formula & space group & functional & elastic constant (C46) [GPa] \\
\hline
Nb2BaN4 & Cc, No. 9 & DFT-r2SCAN & -1.6 \\